{"compound": "Mg1 O8 V3", "space_group": "Cm, No. 8", "method": "r²SCAN+U and HSE06", "remark": "has imaginary modes", "ion-clamped dielectric constant": 5.60, "index of refraction (n)": 2.37, "birefringence Δn": 0.260, "sub-bandgap reflectance": 0.165, "high-frequency polarizability α∞ [Å³ per formula unit]": 19.8, "highest polar longitudinal optical phonon frequency [1/cm]": 1070}
{"compound": "K2Ni(H2P2O7)2·2H2O", "space_group": "P-1", "method": "HSE06 hybrid DFT", "ion-clamped dielectric constant": 2.28, "index of refraction (n)": 1.51, "birefringence Δn": 0.037, "sub-bandgap reflectance": 0.041, "high-frequency polarizability α∞ [Å³ per formula unit]": 25.2}
{"compound": "schiavinatoite (NbBO4)", "method": "HSE06 hybrid DFT", "ion-clamped dielectric constant": 5.04, "index of refraction (n)": 2.25, "birefringence Δn": 0.005, "sub-bandgap reflectance": 0.147, "high-frequency polarizability α∞ [Å³ per formula unit]": 7.30}
{"compound": "BaZrSi3O9", "space_group": "P-6c2", "method": "HSE06 hybrid DFT", "ion-clamped dielectric constant": 2.77, "index of refraction (n)": 1.66, "birefringence Δn": 0.005, "sub-bandgap reflectance": 0.062, "high-frequency polarizability α∞ [Å³ per formula unit]": 17.7, "measured": "refractive index = 1.6751 (bazirite, at 589 nm, in the basal plane, synthetic)"}
{"compound": "samarium chromite (SmCrO3)", "space_group": "Pnma, No. 62", "method": "r²SCAN+U and HSE06", "ion-clamped dielectric constant": 4.74, "ionic dielectric constant": 11.5, "index of refraction (n)": 2.18, "birefringence Δn": 0.024, "sub-bandgap reflectance": 0.137, "high-frequency polarizability α∞ [Å³ per formula unit]": 7.50}
{"compound": "SnC2O4", "space_group": "C2/c", "method": "r²SCAN and r²SCAN+rVV10", "ion-clamped dielectric constant": 3.38, "ionic dielectric constant": 6.33, "index of refraction (n)": 1.84, "birefringence Δn": 0.159, "sub-bandgap reflectance": 0.087, "high-frequency polarizability α∞ [Å³ per formula unit]": 9.85}
{"compound": "tribarium tungstate (Ba3WO6)", "space_group": "Fm-3m, No. 225", "method": "HSE06 hybrid DFT", "ion-clamped dielectric constant": 3.97, "index of refraction (n)": 1.99, "birefringence Δn": 0.000, "sub-bandgap reflectance": 0.110, "high-frequency polarizability α∞ [Å³ per formula unit]": 20.6}
{"compound": "MnSc2TeO8", "space_group": "Cmmm", "method": "r²SCAN+U and HSE06", "ion-clamped dielectric constant": 4.81, "ionic dielectric constant": 12.1, "index of refraction (n)": 2.19, "birefringence Δn": 0.397, "sub-bandgap reflectance": 0.140, "high-frequency polarizability α∞ [Å³ per formula unit]": 18.0}
{"compound": "CuSO4", "space_group": "Pnma", "method": "HSE06 hybrid DFT", "ion-clamped dielectric constant": 3.00, "index of refraction (n)": 1.73, "birefringence Δn": 0.022, "sub-bandgap reflectance": 0.072, "high-frequency polarizability α∞ [Å³ per formula unit]": 6.51, "measured": "refractive index = 1.733 (at 589 nm, 298 K)"}
{"compound": "La(CN2)F", "space_group": "Cmcm", "method": "HSE06 hybrid DFT", "ion-clamped dielectric constant": 3.83, "index of refraction (n)": 1.96, "birefringence Δn": 0.354, "sub-bandgap reflectance": 0.105, "high-frequency polarizability α∞ [Å³ per formula unit]": 7.70}
{"compound": "Ca2 N3 W1", "space_group": "P-1, No. 2", "method": "r2SCAN meta-GGA", "ion-clamped dielectric constant": 6.12, "ionic dielectric constant": 8.82, "index of refraction (n)": 2.47, "birefringence Δn": 0.287, "sub-bandgap reflectance": 0.180, "high-frequency polarizability α∞ [Å³ per formula unit]": 13.8}
{"compound": "indium sulfide (In2S3)", "space_group": "P61, No. 169", "method": "HSE06 hybrid DFT", "ion-clamped dielectric constant": 5.29, "index of refraction (n)": 2.30, "birefringence Δn": 0.018, "sub-bandgap reflectance": 0.155, "high-frequency polarizability α∞ [Å³ per formula unit]": 18.1, "measured": "In2S3 (I41/amd): electronic permittivity = 6.5; In2S3 (γ, P-3m1): refractive index = 3.06 (300 K, As-doped)"}